DFT results

Q: What does HSE give for BeGaSiN3 (Cc)?
A: The enthalpy of formation is -1.1 eV atom⁻¹.

Task: estimate the HSE result for Mg2YGe2 (I4/mmm).
Answer: N(E) within ~0.4 eV of EF 0.355 states/eV per atom

Q: What does HSE give for Zr2Ni4GaSb(10-10) (P-3m1) (7.1 Å film)?
A: The N(E) within ~0.2 eV of EF is 0.441 states/eV per atom.

Q: What does GGA-PBEsol give for the neutral Fr vacancy (VFr) in FrYO2 (P63/mmc) (32-atom cell) (remark: doubtful: the moment doesn't fit the electron count, so bands are partly filled on this k-mesh)?
A: The net magnetic moment of the simulation cell (spin only) is 0.541 μ_B and the maximum atom-resolved spin moment is 0.043 μ_B.

Task: estimate the GGA-PBEsol result for Sn incorporated on the Sb sublattice (SnSb) (8-fold site) in CuZr2Sb3 (P-4m2) (1 in 12).
Answer: substitution energy 0.7 eV

Task: estimate the GGA-PBEsol result for P substituting for N in Ti4AlCN2 (P63/mmc) (25% P).
Answer: N(E) within ~0.4 eV of EF 0.434 states/eV per atom

Q: What does PET-OMat-S (machine-learned potential) give for Sc3HfCu2 (P4/mmm)?
A: The elastic constant C44 is 52.58 GPa, the Poisson's ratio (Voigt–Reuss–Hill average) is 0.299, the longitudinal sound speed in the polycrystalline material is 4.571 km s⁻¹, the transverse sound velocity vt of the polycrystalline aggregate is 2.446 km s⁻¹ and the Debye temperature ΘD from the average sound velocity is 304.1 K.

Q: What does SevenNet-l3i5 (machine-learned potential) give for Heusler YAu2In(110) (7.3 Å film)?
A: The surface energy σ is 0.7 J m⁻².

Task: estimate the optB88-vdW result for Ti substituting for Zr (next to 3 Ir and 4 P) in Zr2IrP (P-1) (1 in 16).
Answer: N(E) within ~0.4 eV of EF 0.705 states/eV per atom

Q: What does vdW-DF3-opt1 give for ordered Mg0.5Zn0.5Pd(110) (P4/mmm) (8.3 Å film)?
A: The theoretical energy gap is 0.0 eV.

Task: estimate the HSE result for the neutral Al vacancy (VAl) (site 5 of 5) in Mo2CoAl9 (P1) (36-atom cell).
Answer: N(E) within ~0.4 eV of EF 0.369 states/eV per atom

Q: What does HSE12s give for Mg3ZrPt2 (Pmc21)?
A: The N(E) within ~0.4 eV of EF is 0.432 states/eV per atom.

Task: estimate the r²SCAN result for Pb substituting for Al in Sr2AlNbO6 (Fm-3m) (1 in 4).
Answer: substitution energy 9.1 eV

Q: What does HSE give for MgRu2Sn2 (P4/mbm)?
A: The N(E) within ~0.4 eV of EF is 0.309 states/eV per atom.

Task: estimate the MS-B86bl result for Ag4Au5Cu (P2/m).
Answer: N(E) within ~0.4 eV of EF 0.269 states/eV per atom

Q: What does HSE12 give for Ba2Se3(010) (Cmc21) (17.6 Å film)?
A: The theoretical smallest valence-to-conduction band gap at the same k-point is 2.667 eV.

Task: estimate the r²SCAN result for Rh incorporated on the Nb sublattice (RhNb) in beta-Nb2C (P-31m) (1 in 18).
Answer: unit-cell parameter a 5.402 Å, lattice constant c 4.944 Å, mean dopant-site bond length (CN = 3) 2.154 Å and relative change in volume per atom -1.129 %

Task: estimate the TPSS result for Y incorporated on the Sr sublattice (YSr) in SrPdAg4 (F-43m) (1 in 4) (remark: doubtful: it includes the strain energy of another functional's geometry).
Answer: substitution energy -0.8 eV

Task: estimate the PET-OMat-S (machine-learned potential) result for LaCrF6 (Fm-3m).
Answer: lowest zone-center optical phonon frequency (negative if imaginary) 28.34 1/cm

Q: What does MACE-MPA-0 (machine-learned potential) give for Pb2Ta15O32 (R-3) (remark: doubtful: the cell is unstable against strain in DFT)?
A: The elastic constant C44 is 5.08 GPa and the Poisson's ratio (Voigt–Reuss–Hill average) is 0.404.

Q: What does MGGAC give for MgSnIn4S8 (R3m)?
A: The N(E) within ~0.4 eV of EF is 0.148 states/eV per atom.

Task: estimate the r²SCAN result for the neutral Zr vacancy (VZr) (11-fold site) in Zr5Zn2Sn (Fmmm) (32-atom cell, from the pure elements) (remark: doubtful: it includes the strain energy of another functional's geometry).
Answer: defect formation energy 2.1 eV

Task: estimate the vdW-DF-cx result for Mg3Y3Ir2Zn (P31m).
Answer: N(E) within ~0.4 eV of EF 0.634 states/eV per atom

Task: estimate the MACE-MPA-0 (machine-learned potential) result for HgGa4As4S (R3m).
Answer: bulk modulus 59 GPa